the Sr-Ir-Pd-In compound Sr₂IrPdIn₄ (Amm2, No. 38) was studied in DFT-r2SCAN, where its zz component of the Ir electric-field-gradient tensor in its principal axis system equals 16.2 ×10²¹ V/m², its electric field gradient asymmetry η at the iridium nucleus equals 0.23, its Ir NQCC (absolute value) equals 320 MHz and its highest NQR transition frequency for Ir equals 161 MHz.